Computed values

Within HSE06, B2Ir6Sn5 [P-62m] (at the r2SCAN equilibrium geometry) is found to have a ballistic conductance per unit area across the (0001) plane of 0.349 ×10¹⁵ S/m², a ballistic conductance per unit area across the (10-10) plane of 0.214 ×10¹⁵ S/m², a ballistic conductance per unit area across the (11-20) plane of 0.220 ×10¹⁵ S/m² and a ballistic conductance per unit area across the (10-11) plane of 0.282 ×10¹⁵ S/m².
L21 Cu2InSc (at the r2SCAN equilibrium geometry) was studied in r²SCAN, where its ballistic conductance per unit area across the (001) plane equals 0.532 ×10¹⁵ S/m², its ballistic conductance per unit area across the (110) plane equals 0.543 ×10¹⁵ S/m² and its ballistic conductance per unit area across the (111) plane equals 0.580 ×10¹⁵ S/m².
Within RPBE, Mg2Ni3Si [R-3m] (remark: not checked against measurements) is found to have a ballistic conductance per unit area across the (0001) plane of 0.647 ×10¹⁵ S/m², a ballistic conductance per unit area across the (10-10) plane of 0.322 ×10¹⁵ S/m², a ballistic conductance per unit area across the (11-20) plane of 0.316 ×10¹⁵ S/m², a ballistic conductance per unit area across the (10-11) plane of 0.342 ×10¹⁵ S/m² and a direction-averaged specific Sharvin conductance of 0.436 ×10¹⁵ S/m².
LuPtSi [Pnma] (r2SCAN structure, axes b < a < c) was studied in r²SCAN, where its ballistic conductance per unit area across the (001) plane equals 0.338 ×10¹⁵ S/m², its ballistic conductance per unit area across the (100) plane equals 0.373 ×10¹⁵ S/m², its ballistic conductance per unit area across the (010) plane equals 0.599 ×10¹⁵ S/m², its ballistic conductance per unit area across the (110) plane equals 0.539 ×10¹⁵ S/m², its ballistic conductance per unit area across the (101) plane equals 0.356 ×10¹⁵ S/m² and its ballistic conductance per unit area across the (011) plane equals 0.555 ×10¹⁵ S/m².